Q: What does r2SCAN+rVV10 give for an Al atom (bonded to O and 2 C, and to Ge of the surface) of intact adsorbed AlMe2(OiPr) on p(2×2) asymmetric-dimer reconstruction of clean Ge(100) (coverage 0.78 per nm²)?
A: The bond length d(Al-O) is 1.87 angstrom, the bond length d(Al-C) is 1.96 angstrom, the Al–Ge bond length to the surface is 2.59 angstrom and the height along the surface normal, measured from the adsorbate-free slab's topmost heavy atom is 2.1 angstrom.